DFT results

## amorphous indium gallium oxide with an atomic In:Ga ratio of 3:1, In atom (bonded to 6 O; 3.57 Å from the defect) at an O vacancy holding two H (charge 0; as two H on metals; the missing O was bonded to 2 In and 2 Ga; nearest metals Ga at 1.8 Å, In at 2.3 Å, Ga at 2.5 Å, In at 2.6 Å and Ga at 3.5 Å)
HSE06 on r²SCAN geometries results
remark: such values missed their lab check, which had only other elements; a learned potential made the glass
quadrupole coupling C_Q of ¹¹⁵In: 204 MHz

## CH3CHOH adsorbed on Rh(111) precovered with 1.9 acac per nm², 1.57 nm² cell, acac: acetylacetonate
r²SCAN+rVV10//rev-vdW-DF2 results
remark: the same calculation in rev-vdW-DF2 missed its lab check on clean surfaces; the slab's lower magnetic state isn't used
formation energy (against CH4(g), H2O(g) and H2(g)): 1.45 eV

## substitutional nitrogen (N_O) near the interface in an amorphous Al2O3-on-InGa3Zn2O8 stack, both layers amorphous, site in the amorphous InGa3Zn2O8 film, 6.3 Å off interface 1, bonds to 1 gallium, 2 indium and 1 zinc
HISS results
remark: one site in one model; not converged with the cell's size; the same calculation in HSE06 missed its lab check
effective correlation energy U (charge 0): -0.31 eV

## hydroxyl-covered monoclinic ZrO2(-111) with a bridging OH density of 4.5 × 10¹⁴ cm⁻², C atom (bonded to 2 H and 2 C) of intact adsorbed Si(nPr)Cl3, 0.75 nm⁻² coverage
r²SCAN on r²SCAN+rVV10 geometries results
remark: partly dissociated, with a bond stretched by over 18%; at best metastable, as a reacted form is lower; a bond of the surface opens
Bader charge of C (ground state): 0.09 e
Bader charge of C (with the core hole, counting its charge): -1.07 e
adsorbate's gain of Bader electrons with the core hole (which overstates the charge transfer): 0.13

## hydroxylated α-cristobalite SiO2(101) with 4.9 single silanols per nm², reaction O-Zr(C5H5)(NMe2)2* + O3 → O-Zr(C5H5)(NMe2)(NMeCH2-OOOH)* (oxidant's insertion; following O-H* + ZrCp(NMe2)3 → O-Zr(C5H5)(NMe2)2* + HNMe2; the grafted Zr is bonded to one O of the surface), 1.63 nm² surface cell
r²SCAN+rVV10 results
zero-point correction to the transition-state energy (relative to the separated reactants): -0.03 eV
zero-point correction to the reaction energy (from the separated reactants to the product): 0.15 eV

## In-Ga-Zn oxide (amorphous, 2:1:3 metal atomic ratio), Ga atom (neighbours O at 1.87, 1.93, 1.95, 1.96 and 1.98 Å; nearest metal Zn at 2.87 Å), pristine, quenched model 3
HSE06 ΔSCF on r²SCAN geometries results
remark: not checked against measurements; a learned potential made the glass
core-level Ga 2p binding-energy shift (relative to its element's mean in the defect-free film): -0.23 eV

## quartz-type germanium(IV) oxide, pair made of aluminum replacing germanium and silicon replacing germanium (Al(Ge)–Si(Ge)), charge 0, spin 1/2, about C1 symmetry, nucleus: Ge with 4 O at 1.73 to 1.75 Å, 3.72 Å from the atom with the most spin
DD-PBE0 on HSE06 geometries results
remark: HSE06, which gave the structure, may spread the hole too far
quadrupole coupling eQVzz/h of ⁷³Ge: -14.6 MHz
net spin on the atom (in its Voronoi cell): -0.001 electrons

## GaAs(100)-(2×2), ending in As-S pairs, recoil ejection of S from the surface, kick along the outward normal to S, 2 S-Ga and 1 S-As bonds to the surface, 0.35 Å below the highest atom, 1.28 nm² cell at 0 K, one trajectory at 7.263 eV recoil
r²SCAN molecular dynamics results
kinetic energy of the S along the normal (at 8.2 fs): 6.67 eV
kinetic energy of the S along the normal (at 17.11 fs): 5.25 eV
kinetic energy of the S along the normal (at 25.59 fs): 3.83 eV
kinetic energy of the S along the normal (at 37.97 fs): 2.25 eV
kinetic energy of the S along the normal (at 53.56 fs): 1.44 eV
kinetic energy of the S along the normal (at 71.24 fs): 1.08 eV

## Al/Ru-terminated RuAl(110) with adsorbed PF3
rev-vdW-DF2 results
remark: this method missed its lab check
adsorption energy (negative if bound): -2.05 eV
formation energy (against HF(g), PH3(g) and H2(g)): -3.45 eV

## sphalerite (zinc monosulfide), erbium replacing zinc (Er(Zn))
DD-RSH-CAM results
remark: a charge may not be stable; the carriers may be the host's own; this method missed its lab check; 4f levels left out
transition level above valence band (+1/-1): 4.03 eV
transition level below conduction band (+1/-1): 0.06 eV

## oxygen vacancy near the GeO2/Ge(001) interface, 4.8 Å deep in the a-GeO2 layer measured from interface 1, bonded to 2 Ge
HSE06 results
remark: one site in one model; not converged with the cell's size; this method missed its lab check
effective correlation energy U (charge +1): 0.93 eV

## 2H-MoS2 (space group P63/mmc) with Ge replacing 2.08% of the S atoms (7.7×10²⁰ cm⁻³), non-SOC calculation, bulk layered phase, ordered array of charge-neutral dopants, undoped lattice constants from r2SCAN+rVV10
HSE06 on r²SCAN+rVV10 geometries results
remark: not checked against measurements
band velocity relative to the undoped band's (corrected for the array's band folding, valence band, at the level that one hole per dopant would reach): 0.69
spectral weight kept by the unfolded band (valence band, at the level that one hole per dopant would reach): 57 %
share of the band on Ge (valence band, at the level that one hole per dopant would reach): 5.8 %
share of the band on the replaced atom before doping (valence band, at the level that one hole per dopant would reach): 0.7 %

## cubic Y2O3 (Ia-3), Al on Y's site next to interstitial H, charge +2, spin 1/2, on the Y site with 6 O at a mean 2.28 Å, about C1 symmetry, nucleus: O with 4 Y at 2.23 to 2.38 Å, 2.75 Å from the atom with the most spin
r²SCAN on HSE06 geometries results
remark: in a test radical the isotropic part was over 25% off the all-electron value
isotropic ¹⁷O hyperfine coupling a: -19.5 MHz
axial ¹⁷O hyperfine coupling b (A∥ = a + 2b): -17.0 MHz

## amorphous In-Ga-Zn oxide (In:Ga:Zn = 2:3:1), O atom (bonded to 2 In and 1 Ga at 2.09 Å), defect-free, quenched sample 4
r2SCAN results
remark: such values missed their lab check; a learned potential made the glass
quadrupole coupling C_Q of ¹⁷O: 4.26 MHz
field-gradient asymmetry η: 0.30

## wurtzite GaN (P63mc), Ca on Ga's site next to Mn on Ga's site, net spin 2 μB at charge +1 and 3 μB at charge 0
HSE06 results
mass-weighted displacement ΔQ between the charge states (+1/0): 1.39 amu^½ Å
largest displacement of an atom between the charge states (+1/0): 0.13 Å

## non-crystalline InGaZnO4 formed by cooling at 270 kelvin per picosecond, O atom (neighbours Ga at 1.89 Å (which has 4 O), Ga at 1.91 Å (4 O), Ga at 1.98 Å (4 O); 1.68 Å from the defect) at an O vacancy (charge +2; the missing O was bonded to 1 In and 2 Ga; nearest metals Ga at 1.6 Å, Ga at 2.1 Å, In at 2.3 Å, In at 3.3 Å and Zn at 3.6 Å), broadening of 1 eV, energy axis shifted so the ZnO peak matches experiment
r²SCAN with a full core hole results
remark: not checked against measurements; a learned potential made the glass; includes a lasting rearrangement of the glass
peak cross-section of the O K-edge absorption (1st of 2 peaks): 1.29 Mb
peak cross-section of the O K-edge absorption (2nd of 2 peaks): 0.48 Mb

## 4H-SiC (P63mc), As on Si's site next to a vacancy of Si, on the hexagonal site of Si and the quasi-cubic site of Si, net spin 2 μB at charge +1 and 3 μB at charge 0, in a metastable form at charge +1
r2SCAN results
remark: the same atoms are lower as another defect; may be a broken-symmetry spin state; the spin is unsure; such values missed their lab check
relaxation energy (charge +1, from the geometry of charge 0): 0.24 eV
Huang Rhys factor (charge +1, from the geometry of charge 0): 3.9
effective phonon energy (charge +1, along the +1/0 configuration coordinate): 46 meV
relaxation energy (charge 0, from the geometry of charge +1): 0.23 eV
Huang Rhys factor (charge 0, from the geometry of charge +1): 3.9
effective phonon energy (charge 0, along the +1/0 configuration coordinate): 45 meV

## substitutional Y on the Ni site in amorphous Ni55W45, average over sites
r2SCAN results
remark: not checked against measurements; a learned potential made the glass
substitution energy (against bulk Y and bulk Ni): 1.90 eV

## magnesium monoxide (Fm-3m), pair made of boron replacing magnesium and a vacant oxygen site (B(Mg)–Va(O)), charge 0, Cs symmetry, local vibrational mode: the highest of 2
r2SCAN results
remark: its lab check passed, but had no case like this
isotope shift of the harmonic wavenumber (¹⁰B in place of ¹¹B at the defect's B): 20.1 cm-1

## reaction W((CH3)3CN)2(N(CH3)2)2(g) + 2 NH3(g) → W(s) + 3 HN(CH3)2(g) + 3 CH3NCH2(g)
r²SCAN+rVV10//rev-vdW-DF2 results
remark: this method missed its lab check, putting depositions too far uphill
electronic reaction energy: 5.21 eV
reaction free energy with each gas at 1 bar (200 °C): 2.54 eV
reaction free energy with each gas at 1 bar (300 °C): 2.04 eV
reaction free energy with each gas at 1 bar (400 °C): 1.54 eV

## the reaction Al(CH3CH(CH2)CH3)3* → Al(CH3CH(CH2)CH3)2* + CH3CH(CH2)CH3* on Al/Sc-terminated Al3Sc(111) precovered with 15.3 Al per nm², 2.03 nm² cell
rev-vdW-DF2 results
remark: this method missed its lab check on clean surfaces' barriers; the surface itself rearranges; the layer rearranges into a higher form than its reference, and a lower one may exist; no saddle, as the path falls straight to the products; the top lies below the separated reactants or products
energy of the proposed path's top relative to the gas-phase reactant: -1.34 eV

## molybdenum monocarbide (P-6m2), bismuth replacing carbon (Bi(C))
optB86b-vdW on r²SCAN geometries results
remark: not checked against measurements
solution energy (against bulk Bi and diamond): 9.80 eV

## Si(OH)F2-NHSiH3 + NH4⁺/HF2⁻ reaction in water (Si–N cleavage, silicon nitride cluster model), extra explicit H2O: 3, etchant: 1 mol/L, preassociated, mechanism: associative, path: alternative to lowest found
ωB97M-V/C-PCM//B3LYP-D4 results
remark: this method missed its lab check; ωB97M-V's Si-N barriers are far below those from measured etch rates
Gibbs energy barrier at 25 °C (largest rise from the reactants or any minimum reached first): 30.6 kJ/mol

## reactant complex of the gas-phase ligand exchange Ni(acac)2 + AlH(CH3)2 → NiH(acac) + Al(acac)(CH3)2, triplet; acac: acetylacetonate
PW6B95-D3(BJ)//ωB97X-D3(BJ) results
remark: not checked against measurements; a ground state's spin is unsure
enthalpy at 298 K relative to the separated reactants: -116.8 kJ/mol